[rVV10] tetragonal urea (CH₄N₂O): hole effective mass (harmonic mean over directions) = 4.758 m₀
[DFT (PBEsol)] Pt5AgSi (P4/mmm): average DOS within approximately ±0.2 eV of the Fermi level = 0.749 states/eV per atom, VRH shear modulus G = 69.50 GPa, Hill-averaged Young's modulus = 189.5 GPa, elastic constant C11 = 300.7 GPa, elastic constant C12 = 220.5 GPa, elastic constant C13 = 184.2 GPa
[LAK] delta-titanium(II) hydride (Fm3̄m, #225), under uniaxial strain of +1% in the [110] direction: average DOS within approximately ±0.2 eV of the Fermi level = 0.379 states/eV per atom, Fermi-surface average of v_F = 2.408 10⁵ m/s, E_strained − E_unstrained = -3.561 meV per atom, uniaxial normal stress (compression negative) = -2.456 GPa
[HISS] Ta2Si (I4/mcm): average DOS within approximately ±0.2 eV of the Fermi level = 0.345 states/eV per atom
[MS2] dimanganese boride (I4/mcm, #140): average DOS within approximately ±0.2 eV of the Fermi level = 0.765 states/eV per atom
[hybrid DFT (HSE06)] MgSnSeTe (P63mc), on the lattice of CdSnSeTe: calculated energy gap = 1.35 eV
[DFT (PBEsol)] In₃NAsSb (Cm, #8), Cm-ordered, unlike-pair fraction 67%: calculated energy gap = 0.00 eV
[hybrid DFT (HSE06)] Mn₂CoGe (P4/mmm, #123) (remark: doubtful: it relaxed to a cell whose proportions differ from the given one's by over 8%): bulk modulus = 77 GPa
[SevenNet-l3i5 (machine-learned potential)] CoNi₃GeSi₃ (R3, #146) (remark: without LO-TO splitting): highest Γ-point phonon frequency = 382 cm-1
[PET-OMat-S+D3(BJ) (machine-learned potential)] Ga₃Al₃As₂Sb₄ (P3m1, #156), -0.8% equibiaxial strain in (101̄0): E_strained − E_unstrained = 1.214 meV per atom, average in-plane stress (tensile positive) = -0.912 GPa
[DFT (LDA)] In₄HgTe₃ (P2/c, #13) (remark: doubtful: it includes the strain energy of another functional's geometry): E_form = -0.27 eV atom⁻¹
[DFT (PBEsol)] Mn2Rh3Ge (P63/mmc) (remark: not the ground state): net magnetization = 1.42 μB per atom
[PBEsol+SOC] D023 MnPd3 (I4/mmm) (remark: not the ground state): net magnetization = 1.14 μB per atom
[MACE-MPA-0 (machine-learned potential)] Ni₂Si₃Ge (Pn3̄m, #224): E_form = -0.27 eV atom⁻¹
[HISS] Ba₂Cu₄Sn₃Bi (P4̄m2, #115), +2% equibiaxial strain in (100): E_strained − E_unstrained = 6.049 meV per atom, average in-plane stress (tensile positive) = 1.919 GPa
[rSCAN] Au2AlGaSSe3 (P1): calculated energy gap = 1.80 eV
[PET-MAD-S 1.6 (machine-learned potential)] SnZn₅Se₂Te₄ (P3m1, #156): atomic volume = 28.6 Å³ per atom
[HSEsol] LaAgSeSO8 (P3m1), +2.4% biaxial strain in the (0001) plane, other dimensions held: calculated lowest direct band-gap energy E_dir = 4.923 eV
[hybrid DFT (HSE06)] zinc fluorozirconate (R3̄m, #166), in the CdZrF₆ lattice: calculated energy gap = 8.13 eV
[DFT (r2SCAN)] CsMgZn3As3 (Pmm2): hole effective mass (harmonic mean over directions) = 0.327 m₀, median photon energy hν for optical transitions = 3.986 eV
[SevenNet-0 (machine-learned potential)] Zr₂PdMn₃Al₂ (P3m1, #156), +1.6% equibiaxial strain in (101̄0): atomic volume = 16.2 Å³ per atom
[TPSS] Ta₂PdSb₃ (P4̄m2, #115): atomic volume = 20.3 Å³ per atom
[DFT (PBEsol)] LiBrF₆ (R3̄m, #166): atomic volume = 15.2 Å³ per atom
[hybrid DFT (HSE06)] Sn3Br2I4 (P-3m1), at 2 GPa: calculated energy gap = 2.04 eV